Simulation summary

Calculations on cobalt at the copper position (site 1 of 3) in orthorhombic AgCu5Sn2 (Amm2, no. 38) (on 1 of 20 sublattice sites) with DFT (PBEsol) yield a density of states within about 0.4 eV of the Fermi level of 0.327 states/eV per atom. Calculations on Ni3RuSi8 (Pm-3m) with DFT (PBEsol) yield a volume of 13.4 Å³/atom.